Relaxed structures from a DFT study of these cases:
- an O vacancy with 2 N in place of 2 O beside it near the interface of monoclinic HfO2(001) on amorphous SiO2
- an O vacancy near the interface of monoclinic HfO2(001) on amorphous SiO2

They can include metastable forms and reference structures, such as a clean host or a free molecule. Learned potentials proposed many of the starting structures, and made any amorphous part.

A periodic cell (Hf50N2O175Si39, charge +6), relaxed in r2SCAN:
266
Lattice="11.4649 0 0 0.1224 11.5557 0 0 0 26.6217" pbc="T T T"
O 0.542 4.018 0.029
O 10.518 1.773 0.104
O 2.927 8.562 0.055
O 7.987 8.785 0.078
O 3.47 11.268 0.057
O 1.187 6.694 0.16
O 6.258 4.077 0.321
O 2.856 2.243 0.494
O 9.693 5.266 0.479
O 0.653 9.281 0.463
Hf 5.728 11.34 0.638
O 7.494 0.206 0.669
O 5.515 6.963 0.747
Hf 3.603 6.726 0.919
Hf 10.066 8.964 0.911
Hf 0.843 2.196 1.159
Hf 7.871 4.43 1.232
Hf 4.798 3.115 1.311
Hf 9.194 0.715 1.38
Hf 0.196 5.539 1.501
Hf 2.475 10.05 1.474
Hf 6.911 7.93 1.614
O 1.261 0.264 1.759
O 3.737 4.838 1.764
O 8.408 2.631 1.865
O 5.968 9.674 1.905
O 10.718 7.311 1.994
O 5.586 1.436 2.398
O 7.847 6.13 2.45
O 10.229 10.647 2.428
O 1.004 3.747 2.509
O 3.394 8.343 2.561
O 10.913 1.712 2.732
O 8.7 8.64 2.708
O 3.964 10.943 2.726
O 1.791 6.247 2.754
O 6.425 3.988 2.865
O 3.603 2.775 3.198
O 10.38 5.048 3.191
O 1.328 9.681 3.236
O 8.242 0.496 3.338
O 5.99 7.53 3.493
Hf 2.738 4.564 3.592
Hf 9.59 6.92 3.637
Hf 0.434 11.501 3.582
Hf 7.259 2.239 3.658
Hf 4.953 9.306 3.678
Hf 4.106 1.002 3.967
Hf 1.886 7.892 4.044
Hf 10.955 3.314 4.078
Hf 6.43 5.651 4.122
Hf 8.799 10.237 4.069
O 2.06 0.719 4.407
O 4.433 5.317 4.49
O 11.34 7.507 4.548
O 6.792 9.99 4.488
O 8.972 2.945 4.584
O 5.997 1.244 5.102
O 1.401 3.574 5.074
O 8.321 5.86 5.116
O 10.668 10.487 5.083
O 3.766 8.173 5.159
O 11.249 1.399 5.325
O 9.051 8.333 5.343
O 4.481 10.665 5.317
O 2.167 6.033 5.365
O 6.731 3.724 5.48
O 3.736 2.044 5.89
O 10.612 4.38 5.922
O 1.496 8.98 5.876
O 6.063 6.569 6.05
O 8.442 11.239 6.087
Hf 1.735 1.709 6.165
Hf 10.987 8.62 6.23
Hf 6.423 10.928 6.24
Hf 8.628 4.011 6.324
Hf 4.052 6.324 6.281
Hf 10.092 0.393 6.704
Hf 5.45 2.68 6.702
Hf 0.901 5.04 6.658
Hf 7.81 7.302 6.694
Hf 3.248 9.606 6.66
O 6.818 9.067 7.105
O 2.318 11.428 7.068
O 4.554 4.502 7.153
O 11.473 6.842 7.2
O 9.183 2.214 7.315
O 1.805 3.371 7.682
O 11.034 10.245 7.711
O 6.475 1.017 7.788
O 8.679 5.66 7.759
O 4.146 7.938 7.808
O 0.275 1.289 7.88
O 4.944 10.542 7.903
O 2.581 5.917 8
O 9.471 8.175 7.959
O 7.201 3.583 8.179
O 11.207 4.658 8.539
O 2.121 9.241 8.462
O 4.407 2.35 8.565
O 6.764 7.015 8.729
Hf 1.3 11.06 8.778
O 9.238 0.132 8.942
Hf 3.51 4.21 8.872
Hf 10.369 6.494 8.892
Hf 5.787 8.787 8.865
Hf 8.059 1.843 8.969
Hf 0.399 2.905 9.19
Hf 4.974 0.54 9.267
Hf 9.515 9.662 9.324
Hf 7.231 5.226 9.435
Hf 2.648 7.511 9.379
O 2.984 0.11 9.735
O 7.53 9.612 9.666
O 5.25 4.806 9.916
O 0.619 7.154 9.899
O 2.194 3.18 10.217
O 0.743 1.048 10.316
O 9.792 2.211 10.314
O 9.145 5.417 10.322
O 6.813 0.84 10.447
O 11.343 10.171 10.37
O 4.469 7.751 10.545
O 5.249 10.202 10.484
O 2.977 5.574 10.553
O 9.777 7.997 10.668
O 7.56 3.345 10.912
O 2.159 8.997 10.999
Hf 10.414 0.396 11.114
O 4.558 1.606 11.123
O 11.462 3.975 11.111
Hf 2.581 1.423 11.222
Hf 9.508 3.926 11.524
O 6.854 6.079 11.515
Hf 0.206 8.274 11.541
Hf 7.137 10.386 11.527
O 9.087 10.711 11.509
Hf 4.846 5.894 11.571
Hf 3.811 9.573 11.815
Hf 6.301 2.191 11.973
Hf 1.687 4.713 11.988
O 1.542 6.908 12.308
O 7.27 8.678 12.355
Hf 8.37 7.095 12.493
O 2.667 11.322 12.522
O 2.675 2.977 12.749
O 5.188 3.874 12.656
O 11.446 0.434 12.795
O 5.614 10.896 12.955
O 9.352 5.067 13.131
O 10.514 7.244 13.122
O 7.707 1.32 13.242
O 3.422 5.679 13.213
O 3.735 8.238 13.258
O 0.499 4.946 13.533
Si 2.623 7.083 13.537
Si 1.319 11.227 13.486
Si 4.05 3.165 13.628
O 1.033 9.599 13.582
O 4.857 1.692 13.761
N 10.335 2.646 13.821
Si 10.649 5.772 13.944
Si 5.114 0.141 14.291
O 7.938 6.973 14.381
Si 8.026 0.817 14.76
N 10.702 2.533 14.845
O 1.695 7.421 14.841
O 1.536 0.315 14.918
O 9.285 11.262 14.931
O 3.658 3.606 15.073
Si 1.041 8.882 15.144
O 4.085 10.989 15.095
O 6.424 0.353 15.33
O 10.475 5.617 15.512
O 10.978 9.132 15.538
O 8.033 1.952 15.934
Si 7.865 7.553 15.895
O 8.418 9.081 15.872
Si 9.691 10.021 16.008
Si 2.702 11.129 15.957
O 2.058 9.659 16.123
O 6.365 7.66 16.43
O 5.536 2.724 16.606
Si 4.173 3.66 16.614
Si 6.633 1.597 16.711
O 4.463 5.202 16.873
O 8.694 6.685 16.968
Si 10.107 5.922 17.084
O 2.93 0.383 17.249
O 9.974 10.639 17.442
O 3.045 2.994 17.524
O 11.278 6.892 17.637
O 4.204 7.804 17.666
Si 5.747 8.3 17.788
O 6.072 9.886 17.804
O 6.715 0.781 18.038
O 2.267 6.063 17.957
Si 3.849 6.244 17.982
O 10.009 4.64 18.074
Si 2.724 1.609 18.314
O 1.203 1.528 18.763
Si 0.956 6.55 18.756
Si 6.721 10.911 18.893
Si 9.83 10.648 19.087
O 6.347 7.724 19.177
O 4.576 5.796 19.344
O 3.84 1.451 19.432
O 8.225 10.556 19.361
O 10.371 0.457 19.606
Si 10.582 4.445 19.625
O 1.289 7.873 19.584
O 0.454 5.348 19.696
O 10.629 9.416 19.759
Si 0.106 1.483 19.968
O 10.896 2.928 20.003
Si 5.863 6.463 20.079
O 5.665 11.086 20.082
O 7.094 5.442 20.217
Si 0.593 9.028 20.455
O 1.616 10.291 20.458
Si 4.598 0.721 20.668
O 9.562 4.973 20.737
O 0.895 1.081 21.335
O 5.644 1.771 21.281
Si 8.116 5.013 21.407
O 3.426 0.161 21.64
O 5.339 6.857 21.558
Si 1.966 11.342 21.661
O 7.635 3.545 21.961
O 5.131 4.208 22.005
O 0.403 8.537 21.989
Si 6.142 2.965 22.239
Si 4.962 5.7 22.624
O 8.14 6.147 22.581
O 1.548 10.633 23.073
O 3.474 5.785 23.179
Si 0.657 9.29 23.398
O 6.037 2.335 23.746
O 5.941 5.82 23.912
Si 7.36 6.556 23.946
O 10.69 9.667 24.028
O 7.137 8.13 24.224
O 10.166 0.613 24.313
O 11.143 2.94 24.405
O 1.769 4.419 24.38
O 1.346 8.351 24.533
O 8.237 10.432 24.529
O 3.559 1.351 24.551
Si 3.237 5.021 24.584
O 10.806 5.494 24.718
Si 4.863 2.32 24.828
Si 9.78 10.717 24.809
O 4.239 3.795 24.969
Si 0.34 4.276 25.021
Si 11.09 1.56 25.182
O 8.198 5.979 25.223
Si 7.282 9.353 25.265
O 1.151 1.088 25.681
Si 9.727 6.169 25.703
O 5.941 10.101 25.746
O 3.435 6.048 25.767
Si 2.793 1.046 25.935
O 10.184 7.671 26.002
Si 1.42 8.166 26.125
O 5.295 1.734 26.319
O 9.974 10.736 26.444

A periodic cell (Hf50N2O175Si39, charge +4, net moment 2 μB), relaxed in r2SCAN:
266
Lattice="11.4649 0 0 0.1224 11.5557 0 0 0 26.6217" pbc="T T T"
O 0.542 4.054 0.049
O 10.513 1.809 0.115
O 2.921 8.606 0.071
O 7.981 8.806 0.088
O 3.471 11.302 0.079
O 1.194 6.726 0.187
O 6.242 4.12 0.323
O 2.843 2.28 0.511
O 9.687 5.302 0.496
O 0.644 9.313 0.487
Hf 5.727 11.372 0.645
O 7.493 0.238 0.653
O 5.505 7.006 0.753
Hf 3.594 6.764 0.941
Hf 10.054 9 0.938
Hf 0.831 2.23 1.187
Hf 7.851 4.473 1.244
Hf 4.79 3.157 1.337
Hf 9.181 0.756 1.394
Hf 0.189 5.576 1.535
Hf 2.464 10.086 1.508
Hf 6.893 7.971 1.639
O 1.254 0.304 1.776
O 3.72 4.881 1.776
O 8.39 2.671 1.852
O 5.947 9.719 1.91
O 10.709 7.352 2.005
O 5.564 1.464 2.39
O 10.214 10.686 2.432
O 0.993 3.781 2.527
O 7.83 6.169 2.458
O 3.374 8.376 2.574
O 10.896 1.749 2.745
O 8.687 8.676 2.723
O 1.773 6.282 2.785
O 3.94 10.976 2.758
O 6.401 4.027 2.863
O 3.603 2.828 3.217
O 10.38 5.101 3.206
O 8.221 0.542 3.322
O 1.317 9.729 3.26
O 5.965 7.572 3.495
Hf 2.726 4.612 3.633
Hf 0.423 11.551 3.618
Hf 7.246 2.289 3.675
Hf 9.584 6.97 3.671
Hf 4.935 9.353 3.709
Hf 4.088 1.049 3.991
Hf 10.948 3.358 4.105
Hf 6.416 5.696 4.143
Hf 1.87 7.937 4.082
Hf 8.78 10.29 4.087
O 2.043 0.774 4.421
O 4.42 5.367 4.507
O 6.769 10.023 4.491
O 8.953 3.021 4.555
O 11.325 7.563 4.566
O 5.977 1.304 5.085
O 1.395 3.635 5.086
O 8.306 5.927 5.115
O 10.656 10.544 5.088
O 3.753 8.237 5.173
O 11.24 1.464 5.343
O 4.474 10.723 5.342
O 2.163 6.096 5.389
O 9.046 8.392 5.37
O 6.715 3.785 5.467
O 3.718 2.088 5.905
O 10.597 4.438 5.917
O 1.482 9.018 5.903
O 8.414 11.302 6.014
O 6.055 6.637 6.052
Hf 1.713 1.751 6.21
Hf 8.608 4.077 6.334
Hf 4.042 6.387 6.319
Hf 10.97 8.675 6.282
Hf 6.407 10.976 6.26
Hf 10.045 0.437 6.723
Hf 5.433 2.742 6.711
Hf 0.877 5.103 6.688
Hf 7.801 7.364 6.732
Hf 3.227 9.668 6.702
O 6.838 9.143 7.14
O 2.286 11.472 7.074
O 9.126 2.27 7.229
O 4.551 4.568 7.171
O 11.456 6.909 7.218
O 6.425 1.075 7.742
O 1.797 3.426 7.681
O 11.034 10.3 7.716
O 8.674 5.716 7.752
O 4.137 7.994 7.816
O 0.256 1.331 7.914
O 4.936 10.575 7.927
O 2.576 5.97 8.018
O 9.46 8.244 8.02
O 7.178 3.651 8.152
O 11.195 4.733 8.516
O 2.119 9.31 8.499
O 4.41 2.419 8.574
O 9.088 0.154 8.725
O 6.74 7.058 8.716
Hf 1.254 11.115 8.84
Hf 8.051 1.907 8.943
Hf 3.51 4.271 8.908
Hf 10.346 6.57 8.948
Hf 5.801 8.85 8.921
Hf 0.386 2.979 9.206
Hf 4.967 0.594 9.268
Hf 2.659 7.574 9.405
Hf 9.519 9.789 9.394
Hf 7.203 5.28 9.454
O 2.962 0.2 9.697
O 7.515 9.612 9.763
O 0.634 7.201 9.917
O 9.861 2.34 10.016
O 5.233 4.859 9.963
O 2.22 3.22 10.238
O 9.067 5.561 10.335
O 6.807 0.875 10.396
O 0.733 1.141 10.402
O 11.367 10.242 10.368
O 4.514 7.8 10.522
O 5.242 10.26 10.528
O 2.974 5.645 10.577
O 9.818 8.062 10.719
O 7.557 3.345 10.872
O 11.482 4.121 11.023
O 4.584 1.625 11.12
O 2.202 8.99 11.054
Hf 2.603 1.438 11.25
Hf 10.43 0.613 11.275
O 9.092 10.876 11.335
Hf 9.533 3.913 11.452
O 6.809 6.168 11.548
Hf 4.819 5.961 11.63
Hf 0.246 8.3 11.571
Hf 7.153 10.48 11.629
Hf 3.889 9.545 11.896
Hf 6.324 2.17 11.991
Hf 1.697 4.699 12.002
O 1.547 6.887 12.374
O 7.509 8.799 12.443
Hf 8.431 7.094 12.47
O 2.687 11.319 12.514
N 9.871 2.208 12.699
O 5.221 3.811 12.715
O 11.447 0.125 12.849
O 2.673 2.953 12.764
O 5.488 10.715 13.001
O 9.348 5.025 13.093
O 10.547 7.178 13.122
O 7.462 0.914 13.219
O 3.395 5.554 13.244
O 3.895 7.996 13.163
O 0.488 4.846 13.535
Si 1.398 11.122 13.538
Si 4.056 3.084 13.648
Si 2.666 6.993 13.566
O 4.758 1.566 13.726
O 1.249 9.476 13.664
N 9.747 2.017 13.918
Si 10.639 5.681 13.923
Si 5.002 0.019 14.334
O 7.977 6.94 14.37
Si 8.508 0.952 14.549
O 1.846 7.352 14.93
O 3.876 10.756 14.929
O 9.373 11.121 14.895
O 1.474 0.24 14.986
O 3.683 3.52 15.102
Si 1.108 8.781 15.216
O 10.494 5.563 15.503
O 11.01 8.987 15.489
O 6.007 0.203 15.556
O 7.935 1.749 15.822
Si 7.895 7.488 15.889
O 8.467 9.001 15.952
Si 9.754 9.928 15.979
Si 2.668 11.036 15.981
O 1.985 9.603 16.294
O 6.387 7.602 16.416
Si 6.542 1.366 16.589
O 5.599 2.667 16.642
Si 4.251 3.578 16.623
O 4.498 5.139 16.87
O 8.697 6.588 16.968
Si 10.123 5.85 17.069
O 3.058 0.346 17.188
O 10.1 10.545 17.412
O 3.109 2.954 17.564
O 11.295 6.821 17.64
O 4.234 7.732 17.677
Si 5.78 8.236 17.779
O 6.081 9.816 17.839
O 6.767 0.727 18.027
O 2.293 5.999 17.974
Si 3.88 6.169 17.976
O 10.035 4.577 18.078
Si 2.8 1.539 18.283
O 1.268 1.42 18.71
Si 0.976 6.485 18.757
Si 6.779 10.876 18.861
Si 9.89 10.58 19.04
O 6.395 7.634 19.154
O 4.601 5.721 19.348
O 8.288 10.483 19.308
O 3.88 1.353 19.433
O 10.431 0.388 19.575
Si 10.609 4.374 19.619
O 1.311 7.798 19.606
O 0.468 5.294 19.712
O 10.674 9.361 19.764
Si 0.172 1.409 19.915
O 10.97 2.858 19.965
Si 5.893 6.395 20.063
O 5.77 11.049 20.108
O 7.123 5.377 20.235
Si 0.629 8.971 20.461
O 1.676 10.215 20.46
Si 4.663 0.656 20.666
O 9.589 4.866 20.755
O 0.968 1.027 21.288
O 5.657 1.747 21.302
Si 8.145 4.966 21.425
O 5.369 6.823 21.537
O 3.493 0.084 21.642
Si 2.028 11.288 21.642
O 7.642 3.519 22.013
O 5.133 4.187 22.021
O 0.425 8.512 22.007
Si 6.142 2.942 22.258
Si 4.98 5.689 22.62
O 8.174 6.129 22.58
O 1.586 10.612 23.064
O 3.496 5.806 23.181
Si 0.67 9.292 23.403
O 6.024 2.328 23.769
O 5.966 5.823 23.901
Si 7.383 6.565 23.937
O 10.706 9.706 24.014
O 7.152 8.14 24.221
O 10.165 0.645 24.326
O 11.161 2.97 24.423
O 1.77 4.473 24.395
O 8.25 10.438 24.528
O 3.54 1.385 24.572
Si 3.243 5.065 24.596
O 1.338 8.364 24.558
O 10.809 5.524 24.737
Si 4.848 2.348 24.848
Si 9.79 10.74 24.814
O 4.237 3.829 24.967
Si 0.346 4.31 25.046
Si 11.09 1.588 25.2
O 8.21 5.999 25.224
Si 7.286 9.367 25.27
O 1.144 1.103 25.696
Si 9.732 6.203 25.724
O 5.949 10.128 25.742
O 3.445 6.096 25.772
Si 2.784 1.077 25.963
O 10.183 7.708 26.011
Si 1.415 8.2 26.153
O 5.281 1.771 26.335
O 9.978 10.76 26.445

A periodic cell (Hf50N2O175Si39, charge +5, net moment 1 μB), relaxed in r2SCAN:
266
Lattice="11.4649 0 0 0.1224 11.5557 0 0 0 26.6217" pbc="T T T"
O 0.539 4.022 0.04
O 10.519 1.775 0.111
O 2.925 8.567 0.064
O 7.985 8.783 0.087
O 3.472 11.272 0.063
O 1.184 6.697 0.166
O 6.26 4.088 0.319
O 2.857 2.249 0.501
O 9.688 5.274 0.481
O 0.651 9.285 0.474
O 7.496 0.199 0.678
Hf 5.726 11.345 0.659
O 5.512 6.968 0.76
Hf 3.599 6.73 0.941
Hf 10.064 8.968 0.927
Hf 0.843 2.198 1.171
Hf 7.868 4.434 1.241
Hf 4.804 3.124 1.324
Hf 9.194 0.718 1.393
Hf 0.197 5.545 1.517
Hf 2.475 10.054 1.488
Hf 6.909 7.931 1.631
O 1.262 0.268 1.763
O 3.736 4.842 1.769
O 8.401 2.63 1.855
O 5.966 9.675 1.91
O 10.716 7.316 1.999
O 5.584 1.435 2.391
O 10.228 10.648 2.432
O 1.007 3.75 2.514
O 7.847 6.131 2.46
O 3.393 8.346 2.569
O 10.912 1.717 2.734
O 8.7 8.641 2.721
O 3.968 10.946 2.728
O 1.794 6.252 2.76
O 6.417 3.991 2.861
O 3.615 2.786 3.209
O 10.394 5.062 3.202
O 1.333 9.689 3.247
O 8.25 0.505 3.347
O 5.989 7.534 3.502
Hf 2.739 4.571 3.612
Hf 0.435 11.508 3.598
Hf 7.258 2.247 3.667
Hf 9.594 6.928 3.658
Hf 4.953 9.311 3.694
Hf 4.104 1.007 3.976
Hf 10.962 3.318 4.089
Hf 6.432 5.654 4.136
Hf 1.886 7.898 4.065
Hf 8.797 10.242 4.086
O 2.06 0.727 4.407
O 4.436 5.329 4.493
O 6.788 9.992 4.487
O 8.969 2.984 4.55
O 11.342 7.516 4.554
O 5.997 1.249 5.089
O 1.408 3.584 5.071
O 8.326 5.87 5.122
O 10.673 10.495 5.086
O 3.77 8.185 5.17
O 11.248 1.408 5.319
O 4.481 10.674 5.323
O 2.175 6.045 5.371
O 9.059 8.336 5.363
O 6.728 3.729 5.466
O 3.736 2.037 5.894
O 10.618 4.364 5.94
O 1.496 8.976 5.89
O 6.072 6.57 6.062
O 8.44 11.216 6.079
Hf 1.731 1.713 6.183
Hf 8.624 4.022 6.321
Hf 4.057 6.334 6.301
Hf 10.987 8.613 6.265
Hf 6.42 10.927 6.252
Hf 10.088 0.39 6.702
Hf 5.447 2.684 6.7
Hf 0.904 5.055 6.676
Hf 7.82 7.305 6.725
Hf 3.246 9.617 6.682
O 4.555 4.506 7.148
O 6.819 9.066 7.112
O 2.308 11.428 7.071
O 9.12 2.185 7.216
O 11.461 6.846 7.207
O 1.819 3.374 7.664
O 11.035 10.245 7.717
O 6.453 1.018 7.755
O 8.697 5.656 7.763
O 4.154 7.942 7.821
O 0.271 1.293 7.867
O 4.944 10.534 7.908
O 2.59 5.928 8.003
O 9.476 8.181 8.001
O 7.205 3.599 8.165
O 2.124 9.25 8.473
O 4.419 2.361 8.562
O 11.266 4.7 8.553
O 6.79 7.011 8.748
Hf 1.276 11.062 8.803
O 9.229 0.146 8.911
Hf 8.064 1.868 8.929
Hf 3.519 4.216 8.879
Hf 10.358 6.488 8.948
Hf 5.806 8.782 8.887
Hf 0.391 2.92 9.188
Hf 4.968 0.544 9.261
Hf 2.653 7.523 9.399
Hf 9.544 9.697 9.364
Hf 7.285 5.218 9.472
O 2.972 0.131 9.722
O 7.539 9.619 9.676
O 5.272 4.79 9.93
O 0.623 7.177 9.908
O 9.856 2.344 10.007
O 2.219 3.176 10.206
O 0.725 1.064 10.316
O 9.173 5.372 10.337
O 6.81 0.856 10.406
O 11.361 10.171 10.385
O 5.26 10.213 10.483
O 2.99 5.578 10.551
O 4.493 7.75 10.555
O 9.774 7.998 10.713
O 7.589 3.318 10.931
O 2.193 9.002 11.007
Hf 10.357 0.564 11.107
O 4.555 1.595 11.126
O 11.505 3.921 11.134
Hf 2.568 1.422 11.222
O 9.103 10.763 11.439
O 6.864 6.1 11.517
Hf 7.156 10.413 11.53
Hf 9.574 3.789 11.618
Hf 4.867 5.887 11.569
Hf 0.223 8.312 11.553
Hf 3.849 9.57 11.835
Hf 6.305 2.183 11.954
Hf 1.701 4.721 11.993
O 1.568 6.919 12.301
O 7.31 8.709 12.346
Hf 8.421 7.107 12.454
O 2.69 11.312 12.524
O 2.678 2.976 12.749
O 5.201 3.856 12.669
O 0.003 0.409 12.753
O 5.568 10.842 12.961
O 9.339 5.165 13.09
O 10.558 7.296 13.147
O 7.615 1.184 13.226
O 3.436 5.673 13.216
O 3.759 8.229 13.277
O 0.492 4.966 13.518
Si 2.64 7.079 13.534
Si 1.322 11.215 13.462
N 10.243 2.747 13.561
Si 4.053 3.146 13.626
O 1.044 9.583 13.577
O 4.836 1.665 13.768
Si 10.645 5.801 13.927
Si 5.085 0.113 14.286
O 7.976 7.044 14.367
N 10.543 2.368 14.559
Si 7.994 0.748 14.746
O 1.711 7.411 14.843
O 1.523 0.297 14.905
O 9.249 11.194 14.931
O 3.658 3.597 15.071
Si 1.039 8.866 15.132
O 4.065 10.967 15.11
O 6.388 0.306 15.345
O 10.486 5.619 15.5
O 10.974 9.107 15.532
O 8.007 1.913 15.892
Si 7.869 7.536 15.9
O 8.432 9.056 16.018
Si 9.705 10 16.032
Si 2.675 11.115 15.952
O 2.033 9.646 16.132
O 6.358 7.642 16.42
O 5.527 2.704 16.606
Si 4.167 3.643 16.609
Si 6.613 1.563 16.683
O 4.453 5.185 16.882
O 8.658 6.603 16.958
Si 10.096 5.889 17.067
O 2.895 0.369 17.248
O 10.035 10.661 17.443
O 3.039 2.982 17.524
O 11.24 6.882 17.648
O 4.192 7.792 17.653
Si 5.738 8.286 17.772
O 6.054 9.874 17.805
O 2.245 6.061 17.946
O 6.714 0.769 18.026
Si 3.829 6.236 17.975
O 10.025 4.604 18.062
Si 2.714 1.597 18.308
Si 0.935 6.546 18.75
O 1.198 1.535 18.779
Si 6.724 10.901 18.877
Si 9.843 10.652 19.08
O 6.329 7.712 19.168
O 4.542 5.797 19.349
O 8.234 10.545 19.328
O 3.839 1.428 19.42
O 10.367 0.459 19.63
Si 10.577 4.436 19.621
O 1.277 7.867 19.58
O 0.445 5.346 19.701
O 10.63 9.421 19.768
Si 0.106 1.483 19.985
O 10.897 2.928 20.035
Si 5.838 6.458 20.074
O 5.687 11.086 20.084
O 7.065 5.433 20.213
Si 0.594 9.024 20.458
O 1.623 10.283 20.46
Si 4.604 0.714 20.659
O 9.539 4.973 20.713
O 0.902 1.073 21.346
O 5.635 1.781 21.273
Si 8.1 5.017 21.397
O 3.437 0.151 21.635
O 5.324 6.858 21.556
Si 1.976 11.334 21.663
O 7.623 3.552 21.963
O 5.118 4.212 22.012
O 0.41 8.534 21.993
Si 6.13 2.968 22.24
Si 4.955 5.706 22.63
O 8.132 6.16 22.564
O 1.562 10.624 23.075
O 3.472 5.796 23.194
Si 0.66 9.288 23.403
O 6.029 2.332 23.743
O 5.945 5.827 23.908
Si 7.364 6.567 23.939
O 10.692 9.675 24.021
O 7.135 8.138 24.227
O 10.169 0.616 24.32
O 11.145 2.945 24.415
O 1.772 4.421 24.393
O 1.344 8.352 24.543
O 8.241 10.432 24.537
O 3.557 1.359 24.559
Si 3.237 5.029 24.6
O 10.813 5.5 24.725
Si 4.862 2.325 24.836
Si 9.784 10.719 24.816
O 4.245 3.803 24.966
Si 0.342 4.28 25.034
Si 11.092 1.563 25.192
O 8.21 5.986 25.206
Si 7.281 9.358 25.278
O 1.153 1.09 25.683
Si 9.732 6.178 25.709
O 3.436 6.054 25.782
O 5.943 10.11 25.755
Si 2.795 1.05 25.947
O 10.184 7.681 26.004
Si 1.419 8.17 26.137
O 5.298 1.741 26.323
O 9.979 10.736 26.447
